DFT results

When the point defect Co_i in cubic CaF2 is calculated with HSE06 (remark: a lower state may be missing; this method missed its lab check on levels), the zero phonon line (hole capture at charge +1) is 5.38 eV, the relaxation energy (hole capture at charge +1) is 1.80 eV, the mean phonon energy (hole capture at charge +1) is 49 meV, the lower bound on the Huang Rhys factor (hole capture at charge +1) is 36.5, the classical barrier to nonradiative capture (hole capture at charge +1) is 1.77 eV and the emission peak if radiative (hole capture at charge +1) is 3.57 eV.

When the point defect K_i in cubic CeO2 is calculated with HSE06 (remark: a lower state may be missing; this method missed its lab check on levels), the zero phonon line (hole capture at charge 0) is 2.94 eV, the relaxation energy (hole capture at charge 0) is 0.81 eV, the mean phonon energy (hole capture at charge 0) is 63 meV, the lower bound on the Huang Rhys factor (hole capture at charge 0) is 12.9, the classical barrier to nonradiative capture (hole capture at charge 0) is 1.40 eV and the emission peak if radiative (hole capture at charge 0) is 2.13 eV.

When the point defect Pd_Ga in GaP is calculated with r2SCAN with HSE06 band edges, the zero phonon line (electron capture at charge 0) is 1.48 eV, the relaxation energy (electron capture at charge 0) is 0.12 eV, the mean phonon energy (electron capture at charge 0) is 33 meV, the lower bound on the Huang Rhys factor (electron capture at charge 0) is 3.5, the classical barrier to nonradiative capture (electron capture at charge 0) is 3.99 eV and the emission width at 300 K (electron capture at charge 0) is 0.19 eV.

We ran DD-RSH-CAM on the point defect Ir_Sn in SnZn2O4 in P4_122 and found that its zero phonon line (hole capture at charge 0) is 2.44 eV, its relaxation energy (hole capture at charge 0) is 0.86 eV, its mean phonon energy (hole capture at charge 0) is 68 meV, its lower bound on the Huang Rhys factor (hole capture at charge 0) is 12.7, its classical barrier to nonradiative capture (hole capture at charge 0) is 0.72 eV and its emission peak if radiative (hole capture at charge 0) is 1.58 eV.

We ran DD-RSH-CAM on Re on Al's site in YAG (Y3Al5O12) in Ia-3d (on the 16a site with 6 O neighbours at a mean 1.92 Å) and found that its zero phonon line (electron capture at charge +2) is 5.13 eV, its relaxation energy (electron capture at charge +2) is 1.23 eV, its mean phonon energy (electron capture at charge +2) is 98 meV, its lower bound on the Huang Rhys factor (electron capture at charge +2) is 12.6, its classical barrier to nonradiative capture (electron capture at charge +2) is 3.09 eV and its emission peak if radiative (electron capture at charge +2) is 3.90 eV.

When the point defect As_Al in AlGa3P4 in P-43m (ordered phase of the alloy) is calculated with r2SCAN with HSE06 band edges, the zero phonon line (hole capture at charge 0) is 1.31 eV, the relaxation energy (hole capture at charge 0) is 0.14 eV, the mean phonon energy (hole capture at charge 0) is 35 meV, the lower bound on the Huang Rhys factor (hole capture at charge 0) is 3.9, the classical barrier to nonradiative capture (hole capture at charge 0) is 2.51 eV and the emission width at 300 K (hole capture at charge 0) is 0.21 eV.

When the point defect K_Dy in cubic Dy2O3 (at the 8a Wyckoff position with 6 O nearest neighbours, average distance 2.28 Å) is calculated with HSE06 (remark: a charge may not be stable), the zero phonon line (electron capture at charge -1) is 4.40 eV, the relaxation energy (electron capture at charge -1) is 1.18 eV, the mean phonon energy (electron capture at charge -1) is 45 meV, the lower bound on the Huang Rhys factor (electron capture at charge -1) is 26.2, the classical barrier to nonradiative capture (electron capture at charge -1) is 2.20 eV and the emission peak if radiative (electron capture at charge -1) is 3.22 eV.

When the point defect P_Mg in Zn7MgSe8 in F-43m (ordered phase of the alloy) is calculated with HSE06, the zero phonon line (hole capture at charge 0) is 1.69 eV, the relaxation energy (hole capture at charge 0) is 0.88 eV, the mean phonon energy (hole capture at charge 0) is 11 meV, the lower bound on the Huang Rhys factor (hole capture at charge 0) is 82.2, the classical barrier to nonradiative capture (hole capture at charge 0) is 0.19 eV and the emission peak if radiative (hole capture at charge 0) is 0.81 eV.